When Li4Sm3YSe8 (space group R-3m) is calculated with HSE06 (remark: 4f levels left out), the calculated band gap is 2.22 eV.
We ran r2SCAN on La2TiRh4Ge3 (space group P-4m2) and found that its mean Bader basin volume (La) is 20.9 Å³, its mean Bader basin volume (Ti) is 11.4 Å³, its mean Bader basin volume (Rh) is 20.6 Å³ and its mean Bader basin volume (Ge) is 17.0 Å³.
We ran r2SCAN on orthorhombic copper iron iridium sulfide CuFeIrS4 (space group Imma, No. 74) and found that its sizes of spin moments (with spin-orbit coupling, Fe) is 1.98 μB.
When orthorhombic cesium lanthanum zinc selenide CsLaZnSe3 (space group Cmcm, No. 63) is calculated with HSE06, the calculated band gap is 3.07 eV.
We ran r2SCAN on tetragonal Pt3Ga intermetallic (space group I4/mcm, No. 140) and found that its absorption of a small sphere in water (400 to 700 nm) is 11 μm²/μm³ and its absorption of a small sphere in water (700 to 1350 nm) is 4.5 μm²/μm³.
We ran r2SCAN on orthorhombic barium rhodium oxide Ba2RhO5 (space group Pnma, No. 62) and found that its electron mass (along a) is 5.1 m_e, its electron mass (along c) is 28 m_e and its electron mass (along b) is 36 m_e.
We ran GW (G0W0@r²SCAN) on NaCl-type MgSe and found that its calculated band gap is 3.54 eV. When MgSe (zinc blende, F-43m) is measured, the band gap is 4.05 eV (300 K).
We ran r²SCAN shifted to the HSE06 gap with spin–orbit coupling on monoclinic PbGe(PO4)2 (space group C2/m, No. 12) and found that its refractive index at 589 nm (at 18° from a) is 1.80, its refractive index at 589 nm (along b) is 1.80 and its refractive index at 589 nm (at 14° from c) is 1.85.
When orthorhombic holmium rhodium germanide HoRhGe2 (space group Immm, No. 71) is calculated with r2SCAN, the unscreened plasma energy of free electrons is 3.31 eV, the least unscreened plasma energy over polarisations is 1.97 eV, the lowest plasmon is 17.15 eV, the sunlight absorbed by an opaque piece is 49 %, the daylight through a 10 nm film is 27 % and the width of hyperbolic range is 0.00 eV.
When tetragonal vanadium manganese silicide V4Mn5Si (space group P4/mmm, No. 123) is calculated with r2SCAN, the permittivity at 633 nm (ε1) is 5.3 and the permittivity at 633 nm (ε2) is 21.
We ran r2SCAN on hexagonal neodymium cobalt boride Nd3Co13B2 (space group P6/mmm, No. 191) and found that its plasma frequency is 2.98 eV, its rms Fermi velocity is 2.34 ×10⁵ m/s, its resistivity times mean free path is 16.9 ×10⁻¹⁶ Ω m², its lowest plasma frequency is 2.89 eV, its highest plasma frequency is 3.15 eV and its resistivity times mean free path along best axis is 15.2 ×10⁻¹⁶ Ω m².
When cubic perovskite RbCaH3 is calculated with r2SCAN, the mean Bader basin volume (Rb) is 28.7 Å³, the mean Bader basin volume (Ca) is 14.4 Å³ and the mean Bader basin volume (H) is 16.3 Å³.
We ran HSE06 on trigonal yttrium scandium nitride YSc2N3 (space group P-3m1, No. 164) and found that its calculated least direct gap is 1.77 eV and its calculated band gap with spin-orbit coupling is 0.90 eV.
When monoclinic calcium zinc fluoride CaZn2F6 (space group C2/m, No. 12) is calculated with r²SCAN with spin–orbit coupling, the valence spin splitting is 0.00 meV, the valence spin splitting coefficient α is 0.00 eV Å, the conduction spin splitting is 0.00 meV and the conduction spin splitting coefficient α is 0.00 eV Å.
We ran r2SCAN on hexagonal SrRh3Sn2 intermetallic (space group P6/mmm, No. 191) and found that its states at Fermi level with spin-orbit coupling is 0.34 per eV per atom.
When orthorhombic ScAgZn14 intermetallic (space group Amm2, No. 38) is calculated with r2SCAN, the permittivity at 633 nm (ε1) is -19 and the permittivity at 633 nm (ε2) is 31.